Calculations on the reaction O-SnMe(NMe2)2* + H2O → O-SnMe(NMe2)(OH)* + HNMe2 (co-reactant's ligand exchange; following O-H* + SnMe(NMe2)3 → O-SnMe(NMe2)2* + HNMe2; the grafted Sn is bonded to one O and one OH of the surface) on hydroxylated β-Ga$_2$O$_3$(010) with 5.8 terminal and 5.8 bridging OH/nm² (1.37 nm² simulation cell) with r2SCAN+rVV10 yield a Bader charge on the reacting Ga atom in the transition state of 1.98 e, a Bader charge on the reacting Sn atom in the transition state of 2.19 e and a Bader charge on the reacting N atom in the transition state of -1.24 e. With PBEsol on r2SCAN geometries, we obtain for Ti migration by the vacancy mechanism in Ni3Si (Pm-3m) (on Ni's site, paired with a vacancy of Ni, rich limits set by the pure elements or spontaneous vacancies, ignoring other compounds) (remark: the same calculation in r2SCAN missed its lab check; an upper bound; diffusion in real samples may be far faster) an activation energy for diffusion including vacancy formation in the nickel-rich limit of 2.66 eV and an activation energy for diffusion including vacancy formation in the silicon-rich limit of 1.95 eV. With ωB97M-V//ωB97X-D3(BJ), we obtain for gaseous Hf(NMe2)3(O2CH) (name: tris(dimethylamido)(formato)hafnium) (remark: not checked against measurements; the ion is at best metastable) an adiabatic electron affinity of -0.15 eV and a vertical photodetachment energy of the anion of 1.52 eV. With r2SCAN+rVV10, we obtain for Co at the coincidence interface of Mo(110) with two sheets of graphene (most stable site, one solute atom per 1.12 nm², matched at 16:22 surface cells, rotated by 6.2°, graphene strained by -0.1% and -2.6%) (remark: an idealized interface, with no sites tried inside the graphene) a nearest Mo neighbor distance of the Co solute of 2.53 Å, a nearest C neighbor distance of the Co solute of 3.30 Å, a Bader charge of solute Co of -0.26 e, a Hirshfeld-partitioned magnetic moment of solute Co of 1.82 μ_B and a site volume of the Co solute from Voronoi tessellation of 16.4 Å3. With r2SCAN+rVV10, we obtain for the band of the wag of NH2 bonded to Hf and Si (mixed with the twist of NH2 bonded to Hf and Si; the higher in wavenumber of 2 such; one mode per cell) at the reacting site before the step N-H* + N-Hf(NH2)3* → (N)2Hf(NH2)2* + NH3 (earlier: HfCl4 binds at N-H and loses Cl as HCl, then NH3 replaces the grafted group's Cl with NH2, releasing HCl (three times)) on NH$_2$/NH-terminated β-Si$_3$N$_4$(0001) (6.0 NH$_2$ nm⁻², 6.0 NH nm⁻²) (slab model with a cell area of 1.5 nm²) (remark: such values missed their lab check in r2SCAN+rVV10) a harm. freq. of 965 cm-1. With HSE, we obtain for interstitial H near the interface of HfO2 on Ge(001) (0.4 Å into the Ge from interface 2, the lower (001) face of Ge against HfO2, bonded to 1 O at charge +1, bonded to 1 O at charge -1) (remark: one site in one model; the H stays a proton, with its electrons on the stack's own atoms; its depth differs with its charge) a net magnetic moment (spin only) in charge state -1 of 0.00 μ_B, a nearest-neighbour distance of the H atom (H–O), q = -1 of 0.974 Å and an intrinsic atomic orbital (IAO) partial charge of H in charge state -1 of 0.37 e. Calculations on perovskite SrTiO$_3$ with 1 Sr replaced by Pb in a supercell of 8 formula units (stress-free, space group R3, pseudocubic axes a ≤ b ≤ c, single domain at 0 K and fixed strain) with GGA-PBEsol (remark: the same calculation in r2SCAN+rVV10 missed its lab check; a very soft mode makes the permittivity uncertain along one axis; the cell is polar, so this may be a frozen ferroelectric's response; omits the quantum motion that keeps real SrTiO3 non-polar) yield an isotropic average of the static dielectric tensor of 177, an ε$_s$ along a of 177, a static permittivity in the b direction of 177 and a c-axis static dielectric constant of 177. With RPBE, we obtain for Mo segregated to the coincidence interface between Rh(111) and N-terminated wurtzite AlN(000$\bar{1}$) (Γ = 1/0.75 atoms/nm², 4:3 interface supercell, twisted by 30°, AlN lattice strained -0.1% and -0.1%) (remark: the same calculation in r2SCAN missed its lab check; an idealized interface, with no sites tried inside the AlN) a Rice-Wang strengthening energy per solute atom (positive = strengthening, negative = embrittling), solute remaining on the Rh surface of -0.10 eV. Calculations on a Zn atom (bonded to 5 O at 1.94 to 2.42 Å) in amorphous mixed oxide of indium, gallium and zinc in the atomic proportions 2:3:1 (undefected host, quenched structure no. 3) with HSE06 on r2SCAN geometries (remark: such values missed their lab check; a learned potential made the glass) yield a ⁶⁷Zn quadrupolar coupling constant C_Q of 20.4 MHz. With transition-state theory on RPBE with r2SCAN+rVV10's prefactor, we obtain for a single Ta adatom at a type-A step edge (square microfacet) of Ir(111) (remark: the same calculation in r2SCAN+rVV10 missed its lab check on barriers) a hop frequency per pathway along the bottom of the step at 25 °C of 0.00011 s⁻¹, a hop frequency per pathway along the bottom of the step at 100 °C of 0.22 s⁻¹, a hop frequency per pathway along the bottom of the step at 250 °C of 1300 s⁻¹ and a hop frequency per pathway along the bottom of the step at 400 °C of 160000 s⁻¹. With HSE, we obtain for the Ge$_{P}$ defect in 3C-gallium phosphide (charge 0, spin 1/2, about C1 symmetry, nucleus: Ge with 4 Ga at 2.38 to 2.52 Å, part of the defect and with the most spin) (remark: sensitive to the k-mesh; the isotropic part lacks core polarization) a principal HFCC A(⁷³Ge), smallest in magnitude of 23.1 MHz, an intermediate-magnitude principal value of the ⁷³Ge hyperfine tensor of 23.4 MHz and a germanium-73 hyperfine interaction along the principal axis of strongest coupling of -24.0 MHz. With HISS, we obtain for the H$_{i}$ defect in sphalerite zinc telluride (net spin moment: 0 μB for charge +1, 1 μB for charge 0) (remark: one charge is never the lowest (negative U); this method missed its lab check) a (0/+) donor level above the valence band of 1.79 eV and a (0/+) donor level below the conduction band of 0.83 eV. Calculations on WS$_2$ (tungsten disulfide) (P6$_3$/mmc) (2H phase, stretched in the [2$\bar{1}$$\bar{1}$0] direction, transverse and shear stresses relaxed) with r2SCAN+rVV10 (remark: the structure may change to another form before the highest stress) yield a true stress at 20% tensile strain of 21.1 GPa, a true stress at 22.5% tensile strain of 21.5 GPa and a true stress at 25% tensile strain of 21.1 GPa. Calculations on a Ga atom (bonded to 4 O; 2.77 Å from the defect) at interstitial H (charge -1; as H on metal; nearest metals In at 1.9 Å, In at 2.2 Å, Ga at 2.8 Å, Zn at 2.9 Å and In at 2.9 Å) in amorphous In-Ga-Zn oxide (In:Ga:Zn = 3:1:1) with r²SCAN (remark: such values missed their lab check; a learned potential made the glass; usually not the lowest form at this charge; the sign means little, as η is near 1) yield a nuclear quadrupole coupling constant C_Q of ⁷¹Ga of -16.9 MHz and an electric-field-gradient (EFG) asymmetry η of 0.98. With HISS, we obtain for the H-decorated V_O near the interface between SiO$_2$ and the polar GaN surfaces (depth 1.4 Å in a-SiO$_2$ from interface 2 with the N face (000$\bar{1}$) of GaN) (remark: one site in one model; includes a wider rearrangement of the stack; the passivant doesn't stay bonded at the defect; a nearby site is lower; a lower state of another sort isn't counted; not checked against measurements) a hydrogen binding energy (positive when bound, relative to the free atom) for a charge-conserving reaction at q = +2 of 1.20 eV and a hydrogen binding energy referenced to the free atom (Fermi energy at the GaN valence-band maximum, positive if favourable) of 4.01 eV. Calculations on the etch step (*O)3SiF + HF(g) + NH3(g) → (*O)2SiF2 + *OH + NH3(g) (HF breaking the Si-O back bond, with NH3 as the proton's relay) on a-SiO$_2$ (1.4 free OH nm⁻²) (Si site with initial bond lengths Si-F 1.58 Å and Si-O 1.63, 1.63, 1.65 Å, breaking the 1.65 Å bond, 1.45 nm² cell) with HSE06-D3(BJ)//r2SCAN+rVV10 (remark: not checked against measurements; one patch of a glass that a learned potential made; one site of one small amorphous model; the surface is metastable, as it has a lower form) yield a pre-reaction coadsorption energy of the two molecules (negative values indicate binding) of -1.21 eV, an E$_{rxn}$ (non-interacting products minus non-interacting reactants) of -2.00 eV, an overall reaction energy at the best site identified (reactants and products both separated) of -2.04 eV, a ΔE$_{rxn}$ from isolated reactants to adsorbed products (before desorption) of -2.57 eV and an energy required to desorb the volatile reaction product of 0.58 eV. With HSE, we obtain for amorphous indium gallium oxide (In:Ga = 1:1 in atomic ratio) with interstitial fluorine (mean over 4 sites with 3 In around the defect's anion, Fermi level at the conduction band minimum, against ½F2) (remark: a learned potential made the glass; not checked against measurements) a defect formation energy, q = -1 of -2.88 eV. Calculations on a Zn atom (bonded to 4 O; 2.54 Å from the defect) at interstitial H (charge +1; as a hydroxyl; nearest metals Ga at 2.4 Å, Zn at 2.5 Å, In at 2.6 Å, In at 2.8 Å and Zn at 3.4 Å) in amorphous mixed oxide of indium, gallium and zinc in the atomic proportions 1:4:1 with LAK on r2SCAN geometries (remark: such values missed their lab check; a learned potential made the glass) yield a ⁶⁷Zn quadrupolar coupling constant C_Q of 25.6 MHz. Calculations on the aqueous equilibrium [WO3(H2SiO4)]²⁻ + H4SiO4 + H2O ⇌ [WO2(H2SiO4)(H3SiO4)(OH)(H2O)]²⁻ (ligand, in any protonation state: silicate) with LC-ωPBE-D3(BJ)/SMD//B3LYP-D4 with no outer waters (remark: not checked against measurements, and ωB97M-V/SMD's mean absolute error on binding constants is 9.3 log units) yield a log10(K$_{eq}$) at T = 25 °C of 1.3. With r2SCAN+rVV10, we obtain for the reaction Hf-O + H2S → Hf-SH + H-O of one molecule with one Hf-O bond in amorphous HfSiO4 (at one 2.09 Å bond picked for a low transition state, with the attacked Hf bonded to 6 O, and the leaving O to 3 Hf at angles of 97° and 151° to the bond, in the product) (remark: a learned potential made the glass; other bonds change too; the attacked bond doesn't fully break) a leaving-group distance d(Hf–O_lg) at the attacked Hf of 2.24 Å, a d(Hf–S) between the attacked atom and the S from the molecule of 2.77 Å, a distance between the S of the molecule and the transferred H of 2.00 Å and a distance between the leaving O and the transferred H of 1.02 Å. With harmonic transition-state theory on r2SCAN+rVV10//rev-vdW-DF2, we obtain for Al(C$_2$H$_5$)$_3$* → Al(C$_2$H$_5$)$_2$* + C$_2$H$_5$* on I-precovered (5.2 nm⁻²) Al/Sc-terminated Al$_3$Sc(111) (periodic surface cell of 1.16 square nanometres) (remark: the same calculation in rev-vdW-DF2 missed its lab check on clean surfaces' barriers; the saddle has no imaginary mode on a rigid slab; may be too fast, as any rise to the separated fragments isn't counted) a lg(k$_{fwd}$/s⁻¹) at 200 °C of 6.9, a lg(k$_{fwd}$/s⁻¹) at 300 °C of 7.7 and a lg(k$_{fwd}$/s⁻¹) at 400 °C of 8.3. Calculations on the Re$_{i}$ defect in NbC (niobium carbide) (Fm$\bar{3}$m) with r²SCAN (remark: not checked against measurements) yield a solution energy of Re relative to bulk Re of 9.13 eV. Calculations on the recoil ejection of O from the surface of unterminated rutile SnO$_2$(110) (kick 25° from the outward normal at a random open azimuth to the outermost O, which has 2 O-Sn bonds to the surface, 1.29 nm² cell at 0 K) with r2SCAN molecular dynamics (remark: not checked against measurements) yield an estimated outward translational energy of the desorbed O atom after a recoil of 6.564 eV of 0.16 eV and an estimated outward translational energy of the desorbed O atom after a recoil of 7.056 eV of 0.54 eV. Calculations on a bilayer of GaSe-type GaInTe2 (Te-Ga-In-Te from the bottom) sliding from AbbA BaaB to AbbA CbbC stacking (sites lettered from the bottom, anions in capitals) with optB86b-vdW (remark: not checked against measurements; sensitive to the choice of valence shells) yield an interlayer binding energy (in AbbA CbbC stacking) of 18.63 meV/Å², a ΔE$_{slide}$ from AbbA CbbC stacking of 26.07 meV per unit cell, a sliding barrier per area (out of AbbA CbbC stacking) of 1.713 meV/Å², a sliding barrier out of AbbA BaaB stacking of 19.52 meV per unit cell and a peak interlayer shear stress (out of AbbA CbbC stacking) of 361 MPa. With r2SCAN+rVV10 on rescaled r2SCAN geometries, we obtain for He$_{i}$ migration in Ta$_2$N (ditantalum nitride) (P$\bar{3}$1m) (remark: not checked against measurements; reaching this path from the most stable site may cost more) a migration energy E$_m$ within the (001) plane excluding ZPE of 0.36 eV and a ZPE-corrected (001) in-plane migration barrier (ZPE from r2SCAN) of 0.32 eV. With binary-encounter-Bethe (BEB) theory on G0W0 levels//ωB97X-D3(BJ), we obtain for gaseous TiCl(OMe)2 (name: chlorodimethoxotitanium) (remark: not checked against measurements) a peak electron-impact TICS of 16.9 Å² and a peak position of the electron-impact ionization cross section of 79 eV. With harmonic transition-state theory on RPBE//rev-vdW-DF2, we obtain for the reaction Mo(PhEt)2* → Mo(PhEt)* + PhEt* on Mo(110) precovered with 4.6 O per nm² (1.75 nm² cell, PhEt: ethylbenzene) (remark: the path may rise further; any barrier to entering the layer is left out; only an estimate, as no saddle converged; may be too fast, as any rise to the separated fragments isn't counted) a log10 of the reactive sticking probability at 300 °C, assuming no blocking by the layer of -18.5. Calculations on interstitial O atom in the vicinity of the a-SiO$_2$/a-InGaZnO$_4$ interface (1.8 Å into the amorphous SiO2 from interface 1, bonded to 2 Si at charge +2, bonded to 2 Si at charge -2, Fermi level at the VBM of amorphous InGaZnO4, against O2 molecules) with HISS (remark: one site in one model; includes a wider rearrangement of the stack; the defect moves or rebonds away from this site; not converged with the cell's size; an unsure charge correction; its depth differs with its charge; not checked against measurements) yield a formation energy (q = +2) of -1.32 eV. Calculations on the 48 Ga atoms in amorphous GaZnO_x (Ga/Zn = 2/1) (undefected host, quenched structure no. 8) with r²SCAN (remark: not checked against measurements; a learned potential made the glass) yield a σ of the initial-state Ga 1s CLS over atoms of 0.24 eV, a lowest Ga 1s core-electron binding energy (CEBE) shift from the site average in the initial-state picture of -0.66 eV and a max. initial-state Ga 1s BE shift (vs. the mean of these Ga atoms) of 0.77 eV. With r2SCAN+rVV10 on r2SCAN geometries, we obtain for the recoil ejection of Cu from the surface of initially adsorbate-free Cu(111) slab with H added at an areal density of 1.5 nm⁻² (Cu launched straight out along the surface normal, 9×Cu-Cu + 1×Cu-H bonds, 0.96 Å under the highest atom, A = 0.66 nm², T = 0 K) (remark: the same calculation in r2SCAN missed its lab check on differences between elements' cohesive energies) a ΔE for removal of neutral Cu to infinity (all atoms frozen) of 5.09 eV. Calculations on vacancy-mediated Mo diffusion in Pd$_2$Si (palladium silicide) (P$\bar{6}$2m) (substitutional on the Pd site, paired with a Pd vacancy, chemical potentials limited by the elemental phases or spontaneous vacancy formation, competing compounds neglected) with r²SCAN (remark: this method missed its lab check; diffusion in real samples may be far faster) yield an activation energy for diffusion including vacancy formation in the palladium-rich limit of 2.92 eV and an activation energy for diffusion including vacancy formation in the silicon-rich limit of 1.88 eV. Calculations on the etch step (*Si)(*SiH)Si(OH)2 + H2O2(g) → (*Si)Si(OH)3 + *SiH(OH) (H2O2 breaking the Si-Si chain bond; once the site has reacted with 1 H2O) on Si(110) with a monolayer of H (one on each outermost Si atom) (lateral cell size: 1.25 nm²) with r2SCAN+rVV10 (remark: its k-points omit Γ, so the gap may be too wide) yield an energy of the highest occupied state of the initial slab, referenced to vacuum of -5.18 eV, an E$_{LUMO}$ − E$_{vac}$ of the slab before reaction of -3.14 eV, a slab HOMO energy vs. vacuum after reaction, with any gas-phase product removed of -5.17 eV and a bottom of the slab's unoccupied states relative to vacuum at the end of the step, with any evolved gas removed of -3.10 eV.